First-principles data

Ag2Ga2S3Se (C2) by GAM -> ΔE$_f$ -0.47 eV per atom
Ba$_2$NI (R$\bar{3}$m, No. 166) by r2SCAN meta-GGA -> directionally averaged hole effective mass (harmonic mean) 1.567 m₀
Ti-W-Ni-Zn compound TiWNi$_2$Zn$_2$ (P$\bar{3}$m1, No. 164) by r2SCAN meta-GGA -> average volume per atom 13.0 Å³ per atom
GeB2Se4 (I422) by r2SCAN meta-GGA -> ΔE$_f$ -0.07 eV per atom